Compound; Space group; System; Method; Remark; Result; measured
hexagonal yttrium dicarbide; P6/mmm; lattice fixed to that of YB2; PBEsol; -; theoretical bandgap 0.00 eV; unstrained YC2 (CaC2 type (C11a), body-centred tetragonal, I4/mmm): band gap = 0 eV (a metal, no gap)
tetragonal BrCl3CsMgRb; I4mm; (001) biaxial strain, ε = +3%; HSE06; -; cell volume per atom 33.3 Å^3/atom; -
ilmenite-type MnNiO3; R-3; -2% biaxial strain in the (0001) plane; r2SCAN; -; lowest zone-center optical phonon frequency (negative if imaginary) 200.6 1/cm; -
3C-silicon carbide; -; (111) biaxial strain, ε = +4.5%; GAM; -; "elastic strain energy 67.97 meV atom⁻¹; mean in-plane stress σ_∥ (positive = tensile) 21.81 GPa"; -
gamma-magnesium orthogermanate; -; -; r2SCAN; -; "lowest zone-center optical phonon frequency (negative if imaginary) 212.3 1/cm; ε_∞ (isotropic average) 3.168; polarization-averaged long-wavelength refractive index 1.780; n_e − n_o 0.000"; refractive index = 1.768 (spinel, at 589 nm)
HfZrTi2S8; P3m1; -; revTPSS; -; effective mass of electrons 0.81 m_0; -
AgLa2Y; P4mm; on the lattice of MgLa2Y; HISS+SOC; -; theoretical bandgap 0.00 eV; -
trigonal C3Si2Ta; P3m1; +1% uniaxial deformation along [0001]; HSEsol; -; cell volume per atom 11.5 Å^3/atom; -
orthorhombic AgPt; Fddd; -; r2SCAN; -; cell volume per atom 16.1 Å^3/atom; -
monoclinic MoZn; P2_1/m; -; PBEsol; -; "e-ph coupling constant 0.338; electron MFP at 300 K 8.188 nm"; -
3R-niobium disulfide; -; sheared by +1.5% between the [11-20] and [1-100] axes; PBEsol+DMFT; -; "maximum long-time d-shell magnetic moment in the paramagnetic phase 0.255 μ_B; maximum short-time (τ = 0) d-shell moment 1.689 μ_B; quasiparticle mass renormalisation 1.184"; -
α-aluminum fluoride; R-3c; -; PBEsol; -; "VRH shear modulus G 62.45 GPa; E_Hill 123.4 GPa; elastic constant C11 109.8 GPa; elastic constant C12 -41.81 GPa; elastic constant C13 28.61 GPa; elastic constant C33 169.0 GPa"; -
monoclinic Li3SSbSe3; Cm; -; HSE06; -; "density ρ 3.501 g/cm^3; mean nearest-neighbour distance 2.436 Å; lattice parameter a 8.308 Å; b 8.337 Å; c-axis length 6.980 Å; ∠(a, c) of the conventional cell 126.1 degrees"; -
rhombohedral LaPt2Sn; R-3m; -; PBEsol; -; "elastic constant C33 106.5 GPa; elastic constant C44 27.70 GPa; free-carrier plasma energy averaged over all directions 5.527 eV; ω_p (basal plane) 6.117 eV; c-axis unscreened plasma energy 4.098 eV; direction-averaged resistivity scaling figure of merit (ρ_0λ) 12.33 10⁻¹⁶ Ω m²"; -
tetragonal Co4Ga3Ge; P4/mmm; +0.5% uniaxial deformation along [110]; r2SCAN; without LO-TO splitting; top zone-centre optical mode 251 1/cm; -
cubic AsAuSr2; Fm-3m; lattice fixed to that of Ba2AuAs; MS0; -; theoretical bandgap 0.77 eV; -
cubic Be3Te4Zn; P-43m; -; HSE06; -; theoretical min. direct gap 2.645 eV; -
monoclinic F8InPd2; C2/m; -; r2SCAN; -; electronic density of states near the Fermi level (within about 0.4 eV) 0.217 states/eV per atom; -
InAlN2; P3m1; -0.75% uniaxial strain along [0001]; PET-OMat-S (machine-learned potential); -; "elastic strain energy 0.613 meV atom⁻¹; uniaxial tensile stress (negative in compression) -1.897 GPa"; -
hexagonal boron phosphide; P6_3/mmc; -; r2SCAN; -; theoretical bandgap 0.86 eV; BP (zinc blende, F-43m): band gap = 2.0 eV
rhombohedral C3Ga4; R-3m; -; r2SCAN-L; -; cell volume per atom 12.5 Å^3/atom; -
orthorhombic ordered Al1.5Ga0.5SiO5; Pnn2; -; HSE06; -; theoretical bandgap 6.41 eV; -
tetragonal AsCa4P2Rb; P4/mmm; -; r2SCAN+SOC; -; theoretical min. direct gap 1.092 eV; -
cubic ordered MgTe0.25S0.75; P-43m; -; AM05; doubtful; directionally averaged hole effective mass (harmonic mean) 0.733 m_0; -